Computed values

| Crystal | Space group | System | Theory | Remark | Volume per atom [Å3/atom] |
|---|---|---|---|---|---|
| TiAuZn2 | Fm-3m, No. 225 | - | HSE06 | - | 15.3 |
| Si3C | P3m1, No. 156 | - | SOGGA | - | 14.2 |
| TiMn2Ga | Fm-3m | -1.2% biaxial strain in the (001) plane | r2SCAN+rVV10 | doubtful | 13.9 |
| ordered Mg0.5Zn0.5O | R3m, No. 160 | +2% biaxial strain in the (0001) plane | rigid-ion Morse (force field) | - | 12.2 |